First-principles data

ScZn2SbSO5 (P1); LDA (remark: doubtful: it includes the strain energy of another functional's geometry); ΔHf -1.98 eV atom⁻¹
La5YAu4Ag2 (I4mm, tetragonal); PET-OMat-S (machine-learned potential); ΔHf -0.63 eV atom⁻¹
NiCu2Al (F-43m, cubic); RPA@r2SCAN; ΔHf -0.24 eV atom⁻¹
half-Heusler TiPtGe; RPA@r2SCAN; ΔHf -0.87 eV atom⁻¹